Calculated properties

| formula | case | method | remark | relative energy with respect to the ferroelectric Pca2_1 phase [meV per formula unit] |
|---|---|---|---|---|
| antipolar orthorhombic (Pbca) HfO2 doped with 6.25 cat.% Mn, charge-compensated by oxygen vacancies on 3.12% of the O sites | stress-free, one quasi-random Hf30Mn2O62 cell | DFT-PBEsol | not checked against measurements | -14.4 |
| antipolar Pbca-HfO2 with 6.25% of the host cations replaced by titanium | stress-free, one quasi-random Hf30Ti2O64 cell | DFT (LDA) | not checked against measurements | -17.0 |
| tetragonal Hf0.5Zr0.5O2:Sc,Ta (P42/nmc, 12.5% Sc and 12.5% Ta relative to all cations) | stress-free, one quasi-random Hf12Zr12Sc4Ta4O64 cell | DFT-PBEsol | the same calculation in r2SCAN+rVV10 missed its lab check | 48.8 |
| antipolar orthorhombic ZrO2 (Pbca) with 6.25 cat.% Y, 6.25 cat.% Ga and charge-compensating oxygen vacancies (3.12% of O sites) | stress-free, one quasi-random Zr28Y2Ga2O62 cell | DFT-PBEsol | not checked against measurements | 4.3 |
| tetragonal (P42/nmc) HfO2 with Y on 6.25% of the cation sites and compensating vacancies on 1.56% of the O sites, with the dopants filling adjacent cation planes in turn, normal to the polar phase's b axis | stress-free, Hf30Y2O63 cell | HSE06 on r2SCAN+rVV10 geometries | the same calculation in r2SCAN+rVV10 missed its lab check; the tetragonal cell is distorted, and is tetragonal only on average | 41.8 |
| monoclinic (P21/c) Hf0.5Zr0.5O2 with Nd on 12.5% of the cation sites and compensating vacancies on 3.12% of the O sites | stress-free, one quasi-random Hf14Zr14Nd4O62 cell | DFT-PBEsol | not checked against measurements | -21.7 |
| antipolar Pbca phase of ZrO2 with In and Nb substituted on 6.25% and 6.25% of the cation sites, respectively | stress-free, one quasi-random Zr28In2Nb2O64 cell | DFT-PBEsol | not checked against measurements | -8.6 |
| monoclinic (P21/c) ZrO2 where Y occupies 3.12% of the cation sites and F occupies 1.56% of the anion sites | stress-free, one quasi-random Zr31YO63F cell | r2SCAN+rVV10 | not checked against measurements | -30.7 |
| centrosymmetric orthorhombic (Pbcn) Hf0.5Zr0.5O2 with Sc dopants on 3.12% and Ta dopants on 3.12% of the metal sites | stress-free, one quasi-random Hf15Zr15ScTaO64 cell | HSE06 on r2SCAN+rVV10 geometries | not checked against measurements | 10.8 |
| antipolar orthorhombic (Pbca) ZrO2 with Ce on 6.25% of the cation sites, with the dopants filling adjacent cation planes in turn, normal to the polar phase's b axis | stress-free, Zr30Ce2O64 cell | DFT (LDA) | not checked against measurements | -10.4 |
| P21/c monoclinic phase of ZrO2 with B dopants at 6.25% of cation sites and charge-neutralizing O vacancies at 1.56% of sites | stress-free, one quasi-random Zr30B2O63 cell | DFT-PBEsol | not checked against measurements | -62.6 |
| Cd-doped tetragonal (P42/nmc) Hf0.5Zr0.5O2 with Cd on 3.12% of cation sites and compensating vacancies on 1.56% of O sites | stress-free, one quasi-random Zr16Hf15CdO63 cell | HSE06 on r2SCAN+rVV10 geometries | the same calculation in r2SCAN+rVV10 missed its lab check | 40.2 |